Within r2SCAN on HSE06 geometries, vanadium on a lattice site in cubic diamond (C) (charge 0, spin 1/2, about D2d symmetry, nucleus: C with 4 C at 1.50 to 1.56 Å, 2.58 Å from the atom with the most spin, mean of 8 alike) is found to have a spin density integrated over the atom's Voronoi cell of 0.013 electrons.

The complex formed by O in an interstitial position and S on a lattice site in diamond-cubic Ge in Fd-3m, #227 (at the measured lattice, charge +1, spin 1/2, about C1 symmetry, nucleus: Ge with 4 Ge at 2.44 to 2.45 Å, 3.94 Å from the atom with the most spin) was studied in hybrid DFT (HSE06), where its spin density integrated over the atom's Voronoi cell equals 0.030 electrons, its local s-channel spin population (PAW-sphere projection) equals 0.006 electrons, its N_p↑ − N_p↓ in the atom's PAW sphere equals 0.010 electrons and its integrated d spin density inside the atomic PAW sphere equals 0.002 electrons.